Calculated properties

At the LAK on r²SCAN geometries level, 3C-SiC (F-43m) with Ga on 1.56% of the Si sites (7.6×10²⁰ cm⁻³) (periodic array of neutral dopants, at the undoped r2SCAN lattice, no spin-orbit coupling) (remark: not checked against measurements; one dopant per cell can't show mixed charge states) shows a number of free holes per dopant of 1. At the r²SCAN+rVV10 level, the reaction Si-O + HF → Si-F + H-O of one molecule with one Si-O bond in amorphous SiO2 containing one OH for every six silicon atoms (simulated as Si36O75H6) (one typical bond, r = 1.61 Å, θ(Si–O–Si) = 156°, nearest neighbors of attacked Si: 4 O, of leaving O: 2 Si) (remark: this method missed its lab check on reaction energies; the glass is a bond-switching model; the attacked bond doesn't fully break) shows a reaction energy (from the free gas and the empty glass, negative if favourable) of -0.04 eV. At the PBEsol on rescaled r²SCAN geometries level, an isolated [100] nanowire with a diameter of 0.43 nm, made of RhSi in Pnma (periodic Rh3Si3 cell of 6 atoms, current parallel to the wire, at 300 K) (remark: not checked against measurements; partly reconstructed from the ideal cut) shows a ballistic conductance of 1.00 G₀, a ballistic conductance per cross-sectional area of 0.528 ×10¹⁵ S/m², a ratio to the bulk's ballistic conductance per area of 4.42 and a ratio to the bulk's conductivity (at the same constant relaxation time) of 11.5. At the r2SCAN level, N on O's site in amorphous In-Zn oxide (In:Zn = 1:1) (at an O site originally bonded to Zn at 1.95 Å, In at 2.05 Å, In at 2.11 Å) (remark: a learned potential made the glass; not checked against measurements, and a related check on crystals missed; a single hole may be bound too weakly; one site in one model) shows a transition level below conduction band (+1/0) of -0.04 eV, a transition level below conduction band (0/-1) of 0.29 eV, a transition level above valence band (+1/0) of 1.04 eV and a transition level above valence band (0/-1) of 0.71 eV. At the rev-vdW-DF2 level, Si2Cl6_ad → 2 SiCl3_ad on Co/Si-terminated CoSi(100) shows a Si-Si distance in the transition state (breaking bond) of 2.94 Å, a magnitude of the transition state's imaginary frequency (rigid slab) of 69 cm-1, a net Bader charge on the adsorbate in the transition state of -0.73 e and a zero-point correction to the forward barrier of -0.04 eV. According to r²SCAN+rVV10, a w-Al0.67Sc0.33N(0001) capacitor (Pt(111) electrodes, shorted, V = 0) (8 cation planes thick, ordered alloy with zigzag chains of the rarer cation, fcc Pt strained to fit the film, single domain) (remark: not checked against measurements) has a lower principal strain of the electrode to fit the film (positive if tensile) of 1.3 % and a higher principal strain of the electrode to fit the film (positive if tensile) of 1.8 %. According to r2SCAN, the Ti_Al–P_Al defect pair in Al in Fm-3m (separated by 2.57 Å, their lattice sites by 2.82 Å, 4 host atoms adjacent to both, 108-site supercell) (remark: this method missed its lab check on indium's pairs in Cu and Ag) has a binding energy (positive if they attract) of 0.179 eV. According to transition-state theory on optB88-vdW//r²SCAN+rVV10, the reaction O-H* + Ru(tmm)(CO)3 → O-Ru(CO)3(tmm·H)* (Ru(tmm)(CO)3 = tricarbonyl(trimethylenemethane)ruthenium) at a full inhibitor layer of pyridine (bound by pyridine + H* → C5H6N*; 1.4 per nm²) on amorphous TiO2 with 4.1 OH/nm² (10 Pa gas pressure, 1.46 nm² cell) (remark: not checked against measurements; a higher saddle may lie on the way; an unconfirmed saddle; one patch of a glass that a learned potential made; the reference layer relaxed to a lower form; with estimated vibrations) has a Arrhenius activation energy of the reaction from the adsorbed state (250 °C) of 0.97 eV, a log10 of the rate constant of the reaction from the adsorbed state in s⁻¹ (250 °C) of 4.0, a log10 of the reverse rate constant in s⁻¹ (250 °C) of 6.3 and a log10 of the forward rate per site in s⁻¹, ignoring the reverse reaction (250 °C) of -2.1. According to r2SCAN, the 24 In atoms in amorphous In-Ga oxide (In:Ga = 1:2) (defect-free, quenched sample 2) (remark: not checked against measurements; a learned potential made the glass) has a standard deviation over atoms of the initial-state In 1s shift of 0.33 eV, a lowest initial-state In 1s binding-energy shift (relative to their mean) of -0.73 eV and a highest initial-state In 1s binding-energy shift (relative to their mean) of 0.51 eV. At the harmonic transition-state theory on r²SCAN+rVV10//rev-vdW-DF2 level, the elementary step CCHCHCCHC* → CCHCHC* + CHC* on Rh(111) at an I precoverage of 3.0 nm⁻² (slab cell with a surface area of 1.01 nm²) (remark: the same calculation in rev-vdW-DF2 missed its lab check on clean surfaces' barriers; the slab's lower magnetic state isn't used) shows a log10 of the forward rate constant in s⁻¹ (200 °C) of -2.3, a log10 of the forward rate constant in s⁻¹ (300 °C) of 0.5, a log10 of the forward rate constant in s⁻¹ (400 °C) of 2.4 and a log10 of the backward rate constant in s⁻¹ (300 °C, per site at unit coverages) of -1.1. According to r²SCAN+rVV10, an N atom (in C2H6NSi; bonded to 2 C and Si) of reacted SiH3(NMe2) (split into C2H7NSi (on Ru) and 2 × H (on Ru)) on 0.25 ML O(hcp)/Ru(0001)-(2×2) (adsorbate coverage of 0.99 per nm²) (remark: other products may be lower) has a shortest bond length N-C of 1.45 Å, a longest bond length N-C of 1.46 Å, a bond length N-Si of 1.68 Å and a height above the adsorbate-free surface's top heavy atom of 2.3 Å. At the r²SCAN+rVV10 level, an M-phase (P21/c) HfO2 (011) film with 8 layers of metal ions and vacuum on both sides (NH3 coverage of 3 per 37 Å² on each side) (remark: not checked against measurements; sensitive to the arrangement of H) shows a mean bond length of OH bound to 1 cation (at the face with the higher vacuum level) of 2.12 Å and a mean Bader charge of OH bound to 1 cation (at the face with the higher vacuum level) of -0.72 e. According to HSE06 on r²SCAN geometries, an In atom (bonded to 6 O; to 5 O without the defect; 3.12 Å from the defect) at interstitial H (charge -1; as H on metal; nearest metals Ga at 1.8 Å, In at 2.0 Å, In at 2.7 Å, In at 3.1 Å and In at 3.4 Å) in amorphous ternary oxide containing indium and gallium in a mole ratio of 1 to 1 (remark: such values missed their lab check, which had only other elements; a learned potential made the glass; usually not the lowest form at this charge; includes a lasting rearrangement of the glass) has a quadrupole coupling C_Q of ¹¹⁵In of -243 MHz. According to BEEF-vdW on rev-vdW-DF2 geometries, an ordered monolayer of the carboxylic acid C12H24O2 (R-COOH → RCOO* + ½ H2, R = undecyl) on bare Co(0001) (4.76 molecules per nm², 1 per cell) (remark: not checked against measurements) has a reaction energy per molecule (from the uncoated surface and the gas, negative if favourable) of -1.48 eV and a work function of the uncoated surface of 5.14 eV. According to PBEsol on r²SCAN geometries, Co_Ti in Si3Ti5 in P63/mcm (lowest of the nonequivalent sites, elemental-reference or zero-vacancy-energy bounds for the rich limits, equilibrium with other compounds disregarded) (remark: not checked against measurements) has a solution energy (Ti-rich, Co from bulk Co) of 0.75 eV and a solution energy (Si-rich, Co from bulk Co) of -0.60 eV. According to r2SCAN, an extra Na atom in OSG (SiCOH) in which one quarter of the bridges are CH2 (midgap Fermi level) (remark: not checked against measurements; the glass is a bond-switching model) has a most stable charge state of 1 e. At the optB88-vdW//rev-vdW-DF2 level, the surface reaction PH_ad → H_ad + P_ad on the mixed Ru–Si termination of RuSi(110) (structure type CsCl) (remark: the same calculation in rev-vdW-DF2 missed its lab check) shows an activation barrier from the adsorbed reactant of 0.02 eV. At the harmonic transition-state theory on optB88-vdW//rev-vdW-DF2 level, the reaction SiHOH* → OH* + SiH* on Mo/Si-terminated tetragonal MoSi2(110) (remark: the same calculation in rev-vdW-DF2 missed its lab check on barriers) shows a log10 of the forward rate constant in s⁻¹ (200 °C) of 3.1, a log10 of the forward rate constant in s⁻¹ (300 °C) of 4.8, a log10 of the forward rate constant in s⁻¹ (400 °C) of 5.9 and a log10 of the backward rate constant in s⁻¹ (300 °C, per site at unit coverages) of 6.2. At the PBEsol on r²SCAN+rVV10 geometries level, a freestanding ZrO2 membrane with (110) faces and 2 cation layers, derived from the tetragonal P42/nmc polymorph (Miller indices referred to a 3.6 × 3.6 × 5.2 Å cell, clean surface, symmetry-constrained) (remark: not checked against measurements) shows an energy of the crystal that it was cut from relative to the bulk monoclinic (P21/c) phase of 78.7 meV per cation. At the harmonic transition-state theory on optB88-vdW//rev-vdW-DF2 level, the reaction TaCl* → Ta* + Cl* on N-terminated ε-TaN(10-11) (remark: the same calculation in rev-vdW-DF2 missed its lab check on barriers) shows a log10 of the forward rate constant in s⁻¹ (200 °C) of 4.6, a log10 of the forward rate constant in s⁻¹ (300 °C) of 5.9, a log10 of the forward rate constant in s⁻¹ (400 °C) of 6.9 and a log10 of the backward rate constant in s⁻¹ (300 °C, per site at unit coverages) of 10.5. According to r2SCAN, t-ZrO2:Sc (P42/nmc) with 6.25% Sc on the cation sublattice and 1.56% charge-compensating V_O on the O sublattice (lattice-matched to the polar phase's (111) plane under +3% biaxial strain, own minimum-energy orientation, cation disorder from a single Zr30Sc2O63 SQS) (remark: the same calculation in r2SCAN+rVV10 missed its lab check; the tetragonal cell is distorted, and is tetragonal only on average) has a mean static permittivity (at fixed strain) of 31.5, a static permittivity normal to the film (at fixed strain, with its fourfold axis at about 55° to the film's normal) of 24.4, a lowest principal static permittivity (at fixed strain) of 19.4, a middle principal static permittivity (at fixed strain) of 27.6 and a highest principal static permittivity (at fixed strain) of 47.3. At the LAK + Boltzmann transport with a constant relaxation time level, NiOZr3 in Cmcm (r²SCAN geometry, a < c < b setting) (remark: the same calculation in r2SCAN missed its lab check on Hall coefficients for a constant mean free path; a component's sign depends on the scattering that is assumed) shows an ordinary weak-field Hall coefficient at 295 K (negative if electron-like) (field along a) of -1.26 ×10⁻¹⁰ m³/C, an ordinary weak-field Hall coefficient at 295 K (negative if electron-like) (field along b) of -1.53 ×10⁻¹⁰ m³/C, an ordinary weak-field Hall coefficient at 295 K (negative if electron-like) (field along c) of -1.18 ×10⁻¹⁰ m³/C and an ordinary weak-field Hall coefficient at 295 K (negative if electron-like) (averaged over directions) of -1.32 ×10⁻¹⁰ m³/C. According to scalar-relativistic ωB97M-V, a neutral Br atom interacting with a neutral Ag atom in vacuum (lowest potential curve found, separated-atom asymptote set to zero) (remark: not checked against measurements) has an interaction energy (2.2 Å apart) of -2.714 eV. At the HSE06 on r²SCAN+rVV10 geometries level, the polar Pca2₁ phase of HfO2 with 6.25 cat.% Ti ((001) film biaxially strained by -2%, one Hf30Ti2O64 SQS, P reversal in 32 f.u., lowest path found, path unconstrained) (remark: not checked against measurements; the path passes a structure below both polar states) shows a switching barrier of 33.9 meV per formula unit.